r²SCAN+U run on MgFeSiO4 (Pnma) finished: stiffness matrix element C11 = 182 GPa, stiffness matrix element C12 = 91.5 GPa, stiffness matrix element C13 = 84.2 GPa, stiffness matrix element C22 = 258 GPa, stiffness matrix element C23 = 85.2 GPa, stiffness matrix element C33 = 292 GPa
r2SCAN run on BaNiGe2 (R-3m) finished: bulk elastic modulus = 72 GPa
r2SCAN run on CuAu2F8 (P21/c) finished: modulus of elasticity in shear = 14.8 GPa, Young's modulus = 38.0 GPa, Poisson ratio = 0.29, calculated density = 6.69 g/cc, inverse volume compressibility = 24.0 GPa, Ranganathan–Ostoja-Starzewski anisotropy index = 2.6
r²SCAN+U run on Ba2Bi2CuZnF14 (C2/c) finished: depth of the other spin channel's band edge below the valence band maximum = 0.05 eV, opposite-spin conduction band edge above the CBM = 2.16 eV